Calculated properties

When ZrTi2V6 (C2/m) is calculated with DFT (PBEsol), the mean distance from the V site to its 14 nearest neighbours is 2.846 Å.